First-principles data

## Cd3Cu2MgO6 [P4mm, No. 99]
rVV10 results
formation enthalpy: -1.0 eV atom⁻¹

## NaScF4 [R-3m]
SCAN results
formation enthalpy: -3.8 eV atom⁻¹

## GaAl2N3 [P6_3mc, No. 186]
PBEsol+D3 results
remark: doubtful: it includes the strain energy of another functional's geometry
formation enthalpy: -1.2 eV atom⁻¹

## Al3PAs2 [Imm2, No. 44]
GGA-PBE results
formation enthalpy: -0.5 eV atom⁻¹

## Cd4SSeTe2 [Pm, No. 6]
PET-OMat-S (machine-learned potential) results
formation enthalpy: -0.5 eV atom⁻¹

## Bi5Sb3Te12 [Pm, No. 6]
r2SCAN+rVV10 results
remark: doubtful: it includes the strain energy of another functional's geometry
formation enthalpy: -0.2 eV atom⁻¹

## Cd5S2Se2Te [R3m, No. 160]
PET-OMat-S+D3(BJ) (machine-learned potential) results
formation enthalpy: -0.5 eV atom⁻¹

## RbMgBi [P4/nmm, No. 129]
r²SCAN results
formation enthalpy: -0.6 eV atom⁻¹

## ZrSb2 [Fddd, No. 70]
rSCAN results
remark: doubtful: it includes the strain energy of another functional's geometry
formation enthalpy: -0.4 eV atom⁻¹

## MgZn5S6 [P3m1, No. 156]
GGA-PBEsol results
formation enthalpy: -0.9 eV atom⁻¹

## Pb3STe2 [P-3m1, No. 164]
PET-OMAD-S (machine-learned potential) results
formation enthalpy: -0.4 eV atom⁻¹

## Au3In2Bi [C2/m, No. 12]
GGA-PBE results
formation enthalpy: 0.0 eV atom⁻¹